- AgBaSb (P63/mmc): PBEsol (remark: without LO-TO splitting) ω_max(Γ) 150 1/cm
- ThCr2Si2-type Co2SrSi2, under biaxial strain of +1% in the (001) plane, other dimensions fixed: r2SCAN (remark: without LO-TO splitting) ω_max(Γ) 389 1/cm
- Mo2SnCGe2 (I-4m2): HSE06 (remark: without LO-TO splitting) ω_max(Γ) 658 1/cm
- Pd2VTiSi4 (P4/mmm): r2SCAN (remark: without LO-TO splitting) ω_max(Γ) 348 1/cm